According to DFT (r2SCAN), MoSi2 (P6222, No. 180) (C40-type structure, tensile axis [10-10], uniaxial stress state) (remark: treated as a metal, though r2SCAN gives it a small gap) has a separation of the molybdenum–silicon neighbours most extended by the load at 12.5% applied tensile strain of 3.091 angstrom, a separation of the molybdenum–silicon neighbours most extended by the load at 13.9% applied tensile strain of 3.147 angstrom, a separation of the molybdenum–silicon neighbours most extended by the load at 15% applied tensile strain of 3.192 angstrom, a separation of the molybdenum–silicon neighbours most extended by the load at 16.2% applied tensile strain of 3.244 angstrom and a separation of the molybdenum–silicon neighbours most extended by the load at 17.5% applied tensile strain of 3.307 angstrom.